With r2SCAN, we obtain for Li2CaMgBr4Cl2 in P1 a volume of 24.8 Å³/atom. With AM05, we obtain for PdAl in P213 a volume of 14.2 Å³/atom.